First-principles data

Si(100)-2×1 surface with one OH and one H per dimer and all OH groups aligned on one side of the row, reaction O-H* + AlMe2(OiPr) → O-AlMe(OiPr)* + CH4 (first ligand exchange), 1.18 nm² cell
functional: HSE06-D3(BJ)//r2SCAN+rVV10
remark: not checked against measurements
adsorption energy E<sub>ads</sub> of the reactant (negative = exothermic): -1.74 eV
overall reaction energy ΔE (isolated reactants → isolated products): -2.16 eV
overall reaction energy at the most favourable site found (isolated reactants → isolated products): -2.59 eV
E(adsorbed products before desorption) − E(separated reactants): -2.35 eV
energy cost of releasing the product molecule from the surface into the gas phase: 0.20 eV

amorphous Si<sub>2</sub>N<sub>2</sub>O with 1.7 × 10¹⁴ NH<sub>2</sub>/cm², 3.4 × 10¹⁴ OH/cm² and 3.4 × 10¹⁴ NH/cm², etch step (*O)Si(OH)3 + H2O(g) → *OH + Si(OH)4(g) (H2O breaking the last Si-O back bond; once the site has reacted with 2 H2O), at the Si that starts bonded to O at 1.62, O at 1.62, O at 1.63 and O at 1.63 Å, whose 1.62 Å bond breaks, 1.18 nm² cell
functional: r2SCAN+rVV10
remark: not checked against measurements; one patch of a glass that a learned potential made; one site of one small amorphous model; the surface is metastable, as it has a lower form
adsorption energy E<sub>ads</sub> before reaction (negative = exothermic): -0.61 eV

NH<sub>2</sub>/H-terminated AlN(10-10) (one NH<sub>2</sub> per surface Al, one H per surface N), reaction N-H* + ZrCl4 → N-ZrCl3* + HCl (first ligand exchange), 0.93 nm² cell
functional: rev-vdW-DF2//r2SCAN+rVV10
remark: not checked against measurements
adsorption energy E<sub>ads</sub> of the reactant (negative = exothermic): -1.81 eV

clean (10-10)-oriented GaN with a lone scandium atom in the closest of the like top-layer sites not bonded to the reaction site, reaction Ga(CH3)3(g) → Ga(CH3)2* + CH3* (dissociative adsorption; Ga(CH3)2 goes to the N atom and CH3 to the Ga atom) at two bonded surface atoms (bare Ga and bare N), 1.32 nm² cell
functional: r2SCAN+rVV10
remark: not checked against measurements
E<sub>ads</sub> before reaction (negative = bound): -2.05 eV
reaction energy from separated reactants to product: -2.56 eV

aminated monoclinic HfO2(001), with 3.8 bridging NH2 and 3.8 bridging OH per nm², reaction N-H* + SiH3(NiPr2) → N-SiH3* + HNiPr2 (first ligand exchange), 1.06 nm² cell
functional: rev-vdW-DF2//r2SCAN+rVV10
remark: not checked against measurements
adsorption energy E<sub>ads</sub> of the reactant (negative = exothermic): -0.64 eV
overall reaction energy ΔE (isolated reactants → isolated products): 0.78 eV
overall reaction energy at the most favourable site found (isolated reactants → isolated products): -0.22 eV
E(adsorbed products before desorption) − E(separated reactants): -0.12 eV
energy cost of releasing the product molecule from the surface into the gas phase: 0.90 eV

β-Si<sub>3</sub>N<sub>4</sub>(0001) surface with 6.0 OH groups and 6.0 NH groups per nm², etch step (*N)Si(OH)3 + H2O(g) → *NH + Si(OH)4(g) (H2O breaking the last Si-N back bond; once the site has reacted with 2 H2O), 1.50 nm² cell
functional: r2SCAN+rVV10
remark: not checked against measurements; the reference surface relaxed to a lower form; the surface is metastable, as it has a lower form
adsorption energy E<sub>ads</sub> before reaction (negative = exothermic): -0.68 eV
overall reaction energy (isolated reactants to isolated products): -0.04 eV
ΔE<sub>rxn</sub> from isolated reactants to adsorbed products (before desorption): -1.22 eV
energy required to desorb the volatile reaction product: 1.18 eV

2×1 dimer-reconstructed diamond(100) surface, one H per dimer atom, etch step (*C)2(*CH)CH + I(g) → (*C)2(*CH)C• + HI(g) (I• taking H), 1.01 nm² cell
functional: HSE06-D3(BJ)//r2SCAN+rVV10
remark: not checked against measurements; the gas has taken charge in one state, which semilocal DFT tends to put too low; without the halogen atom's spin-orbit coupling
E<sub>ads</sub> before reaction (negative = bound): -0.46 eV

(110) surface of germanium with every outermost atom terminated by a single fluorine atom, etch step (*Ge)(*GeF)GeF2 + HF(g) → (*GeF)GeF3 + *GeH (HF breaking the Ge-Ge back bond; once the site has reacted with 1 F2), 1.36 nm² cell
functional: RPBE//r2SCAN+rVV10
remark: not checked against measurements
adsorption energy E<sub>ads</sub> before reaction (negative = exothermic): -0.07 eV
product energy relative to the separated reactants: -0.08 eV
reaction energy at the most favourable site found (product relative to separated reactants): -0.69 eV

a-SiO<sub>2</sub> with 4.1 surface OH sites per nm², etch step (*O)2SiCl2 + Cl2(g) → (*O)SiCl3 + *OCl (Cl2 breaking the Si-O back bond; once the site has reacted with 1 HCl), at the Si that starts bonded to O at 1.60, O at 1.61, Cl at 2.03 and Cl at 2.04 Å, whose 1.61 Å bond breaks, 1.45 nm² cell
functional: r2SCAN+rVV10
remark: not checked against measurements; one patch of a glass that a learned potential made; one site of one small amorphous model; the surface is metastable, as it has a lower form
adsorption energy E<sub>ads</sub> before reaction (negative = exothermic): -0.47 eV
product energy relative to the separated reactants: 0.94 eV

clean GaN(10-10), reaction SiH2Cl2(g) → SiH2Cl* + Cl* (dissociative adsorption; SiH2Cl goes to the Ga atom and Cl to the N atom) at two top atoms that face each other across a trough (bare Ga and bare N), 1.32 nm² cell
functional: ωB97M-V//r2SCAN+rVV10
remark: not checked against measurements
E<sub>ads</sub> before reaction (negative = bound): -0.80 eV
reaction energy from separated reactants to product: 1.03 eV

bare (0001)-oriented α-Al<sub>2</sub>O<sub>3</sub> surface, etch step PF3(g) → F (on 1 Al) + PF2 (on 1 Al and 1 O), with the surface's Al-O parted (PF3 breaking its P-F bond), 1.37 nm² cell
functional: rev-vdW-DF2//r2SCAN+rVV10
remark: not checked against measurements
adsorption energy E<sub>ads</sub> before reaction (negative = exothermic): -0.73 eV
product energy relative to the separated reactants: -1.97 eV

clean InP(001)-2×4 reconstruction with mixed dimers, reaction SbH3(g) → SbH2* + H* (dissociative adsorption; SbH2 goes to the In atom and H to the P atom) at the two atoms of one dimer (bare In and bare P), 2.77 nm² cell
functional: HSE06-D3(BJ)//r2SCAN+rVV10
remark: not checked against measurements
adsorption energy E<sub>ads</sub> of the reactant (negative = exothermic): -0.72 eV
reaction energy ΔE (separated reactants → product): -1.40 eV

LaF3(0001), ligand transfer F* + B(OCH3)3 → OCH3* + BF(OCH3)2, which hands OCH3 to a top La atom (originally bonded to 9 F), 1.33 nm² cell
functional: RPBE//r2SCAN+rVV10
remark: not checked against measurements
E<sub>ads</sub> before reaction (negative = bound): 0.31 eV
energy of reaction from the isolated reactants to the adsorbed products, without desorption: 0.50 eV

otherwise bare In<sub>0.25</sub>Ga<sub>0.75</sub>N(10-10), reaction NH3(g) + CH3* → NH2* + CH4(g) (exchange with a surface group; the molecule's H atom bonds to the surface group's C atom, and the rest of the molecule stays on the surface) at a surface Ga atom, a neighbouring N bears H, 1.39 nm² cell
functional: r2SCAN+rVV10
remark: not checked against measurements; one random arrangement of the alloy
E<sub>ads</sub> before reaction (negative = bound): -1.59 eV
reaction energy ΔE, separated reactants → separated products: -0.41 eV
energy of reaction from isolated reactants to adsorbed products, before any product desorbs: -0.67 eV
E<sub>des</sub> (product): 0.26 eV

otherwise bare InAs(110), reaction PH3(g) + CH3* → PH2* + CH4(g) (exchange with a surface group; the molecule's H atom bonds to the surface group's C atom, and the rest of the molecule stays on the surface) at a surface In atom, a neighbouring As bears H, 1.57 nm² cell
functional: RPBE//r2SCAN+rVV10
remark: not checked against measurements
E<sub>ads</sub> before reaction (negative = bound): -0.14 eV
reaction energy ΔE, separated reactants → separated products: -0.82 eV
energy of reaction from isolated reactants to adsorbed products, before any product desorbs: -0.66 eV
E<sub>des</sub> (product): -0.15 eV

hydroxylated rutile SnO<sub>2</sub>(110) with 4.7 terminal and 4.7 bridging OH groups per nm², reaction O-H* + InMe3 → O-InMe2* + CH4 (first ligand exchange), 1.29 nm² cell
functional: HSE06-D3(BJ)//r2SCAN+rVV10
remark: not checked against measurements; sensitive to the slab's thickness
E<sub>ads</sub> before reaction (negative = bound): -0.93 eV

otherwise bare AlAs(110), reaction AsH2C(CH3)3(g) + CH3* → AsHC(CH3)3* + CH4(g) (exchange with a surface group; the molecule's H atom bonds to the surface group's C atom, and the rest of the molecule stays on the surface) at a surface Al atom, a neighbouring As bears H, 1.36 nm² cell
functional: r2SCAN+rVV10
remark: not checked against measurements
E<sub>ads</sub> before reaction (negative = bound): -1.29 eV
reaction energy ΔE, separated reactants → separated products: -0.73 eV
reaction energy from separated reactants to separated products, best site found: -0.80 eV
energy of reaction from isolated reactants to adsorbed products, before any product desorbs: -0.97 eV
E<sub>des</sub> (product): 0.25 eV

pristine GaSb(110), etch step CH3F(g) → CH3 (on 1 Sb) + F (on 1 Ga) (CH3F breaking its C-F bond), 1.58 nm² cell
functional: HSE06-D3(BJ)//r2SCAN+rVV10
remark: not checked against measurements
adsorption energy E<sub>ads</sub> before reaction (negative = exothermic): -0.36 eV
product energy relative to the separated reactants: -1.33 eV

H-covered InN(0001), reaction GaCl3(g) + H* → GaCl2* + HCl(g) (exchange with a surface group; the molecule's Cl atom bonds to the surface group's H atom, and the rest of the molecule stays on the surface) at a surface In atom, H on three top atoms in four, 1.30 nm² cell
functional: RPBE//r2SCAN+rVV10
remark: not checked against measurements
E<sub>ads</sub> before reaction (negative = bound): -0.71 eV
reaction energy ΔE, separated reactants → separated products: -0.52 eV

(100) surface of Si<sub>0.5</sub>Ge<sub>0.5</sub> in the 2×1 reconstruction with one H at each end of every dimer, etch step (*Ge)2(*SiH)Ge• + SF6(g) → (*Ge)2(*SiH)GeF + SF5(g) (the dangling bond taking F from SF6), 1.22 nm² cell
functional: RPBE//r2SCAN+rVV10
remark: not checked against measurements; one random arrangement of the alloy
adsorption energy E<sub>ads</sub> before reaction (negative = exothermic): 0.16 eV
overall reaction energy (isolated reactants to isolated products): -0.86 eV
ΔE<sub>rxn</sub> from isolated reactants to adsorbed products (before desorption): -0.72 eV
energy required to desorb the volatile reaction product: -0.14 eV

hydroxylated wz-ZnO ((10-10)) with surface densities of 3.0 terminal OH, 3.0 bridging OH and 3.0 H<sub>2</sub>O per nm², reaction O-H* + Sn(NMe2)4 → O-Sn(NMe2)3* + HNMe2 (first ligand exchange), 1.34 nm² cell
functional: r2SCAN+rVV10
remark: not checked against measurements
E<sub>ads</sub> before reaction (negative = bound): -1.44 eV
reaction energy ΔE, separated reactants → separated products: -1.15 eV
reaction energy from separated reactants to separated products, best site found: -1.34 eV
energy of reaction from isolated reactants to adsorbed products, before any product desorbs: -1.52 eV
E<sub>des</sub> (product): 0.37 eV

2×1-reconstructed Ge(001), otherwise H-terminated, reaction Ge2H6(g) → GeH3* + GeH3* (dissociative adsorption; GeH3 goes to the Ge atom and GeH3 to the Sn atom) at neighbouring atoms of two dimers in one row (bare Ge and bare Sn), 2.56 nm² cell
functional: RPBE//r2SCAN+rVV10
remark: not checked against measurements
E<sub>ads</sub> before reaction (negative = bound): 0.16 eV
reaction energy from separated reactants to product: -1.11 eV